First-principles data

LiSrBiS3 (P2_1/m) / r²SCAN / Bi 6s orbital occupancy per atom 2.0 / band center ε_6s − E_VBM of occupied Bi states -9.65 eV / Bi 6p orbital occupancy per atom 2.1 / S 3p orbital occupancy per atom 5.1 / band center ε_3p − E_VBM of occupied S states -1.74 eV